Computed values

K<sub>5</sub>CuO<sub>2</sub>Se (P4/mmm)
functional: r²SCAN+rVV10 shifted to the HSE06 gap
long-wavelength index of refraction: 1.75
high-frequency dielectric constant: 3.05
optical constant n at 589 nm: 1.81
static electronic birefringence: 0.029
birefringence at a wavelength of 589 nm: 0.038
direct absorption onset at α = 1 μm⁻¹: 3.05 eV

Ba<sub>2</sub>Fe<sub>4</sub>CP<sub>3</sub> (Amm2)
functional: r²SCAN
stiffness matrix element C<sub>11</sub>: 163 GPa
stiffness matrix element C<sub>12</sub>: 26.8 GPa
stiffness matrix element C<sub>13</sub>: 39.5 GPa
stiffness matrix element C<sub>22</sub>: 147 GPa
stiffness matrix element C<sub>23</sub>: 33.3 GPa
stiffness matrix element C<sub>33</sub>: 112 GPa

La2Ru3RhSi4 (P-4m2)
functional: r²SCAN
average volume per atom: 17.8 A^3/atom

copper zirconium selenide (Cu<sub>2</sub>ZrSe<sub>3</sub>) (C2/m)
functional: r²SCAN
valence-band separation E<sub>v1</sub> − E<sub>v2</sub>: 0.04 eV